DFT results

Compound; Symmetry; Case; Theory; Remark; Result
tetragonal Rh6CoNiAl8; I4/mmm, #139; -1.5% equibiaxial strain in (001); PET-MAD-S 1.6 (machine-learned potential); -; volume 12.7 Å³ per atom
tetragonal CaAu2Sn7; I4/mmm, #139; -; PBEsol; without LO-TO splitting; highest zone-center phonon frequency 159 cm⁻¹
rhombohedral In2Al5As4P3; R3m, #160; at p = 0.5 GPa; r²SCAN; -; hole mass (harmonic mean over directions) 0.311 m_e
Ni2CuS6; C2/m; -; r2SCAN+D3(BJ); -; mean distance from the S site to its 3 nearest neighbours 2.240 Å
monoclinic ordered CuGa0.5Al0.5S2; C2, #5; -; HSE06; -; energy relative to the I-42m order -14.73 meV/atom
monoclinic Cu2CaGeTe4; C2, #5; -; MACE-MPA-0 (machine-learned potential); -; volume 31.6 Å³ per atom
rhombohedral Li2CaAg2P2; R-3m, #166; -2.4% biaxial (10-10) strain at constant perpendicular cell length; r²SCAN; -; "density of states within about 0.2 eV of the Fermi level 0.088 states/eV per atom; mean in-plane stress, positive in tension -3.725 GPa"
monoclinic ordered Hf0.5Ti0.5Se2; C2/m, #12; -; HSE06; -; computed band gap 0.49 eV
tetragonal LiAgIn2Se4; I-4, #82; -; LDA; -; mean electron effective mass 0.10 electron masses
tetragonal Ti4FeCu3; P4/mmm, #123; -; SevenNet-0 (machine-learned potential); doubtful: it relaxed to a cell whose proportions differ from the given one's by over 8%; volume 14.2 Å³ per atom
NaLaIn2I6; R3; -; vdW-DF-C09; doubtful: it relaxed to a cell whose proportions differ from the given one's by over 8%; hole mass (harmonic mean over directions) 1.545 m_e
alpha-titanium; P6_3/mmc, #194; -; PBEsol+DMFT; -; "largest lasting moment of a d shell in the paramagnet 0.158 μB; largest instantaneous moment of a d shell 1.679 μB; mass enhancement of the quasiparticles 1.212"
orthorhombic TiNb6In; Amm2, #38; at p = 4.5 GPa; r²SCAN; -; "lattice constant a 3.344 Å; lattice constant b 9.214 Å; lattice constant c 9.230 Å; density 8.409 g/cm³; mean distance to the nearest neighbour 2.796 Å; shortest distance from Ti to its first shell of neighbours 2.743 Å"
tetragonal AsGaO3; P4mm, #99; -; HSE06+D3; -; mean electron effective mass 0.33 electron masses
monoclinic Sn4Ge2Se3Te3; P2/m, #10; +1% equibiaxial strain in (001); HSE06; -; computed band gap 0.00 eV
cubic Ta7Co; Im-3m, #229; -; PBEsol; -; "Poisson's ratio (Hill average) 0.396; longitudinal speed of sound in a polycrystal 4.076 km/s; transverse speed of sound in a polycrystal 1.690 km/s; elastic Debye temperature 222.9 K"